clean InP(110), surface In atom (bonded to 3 P, and to F of the adsorbate; 0.4 Å below the adsorbate-free surface's top heavy atom; one of 2 alike) beside reacted SF6 (split into F3S (with no bond to the surface), 2 × F (on In) and F (on P)), areal coverage of 0.68 per square nanometer
functional: r2SCAN+rVV10
remark: other products may be lower
length of the shortest indium–phosphorus bond: 2.50 Å
longest In-P bond distance: 2.59 Å
In(surface)-F(adsorbate) bond distance: 2.12 Å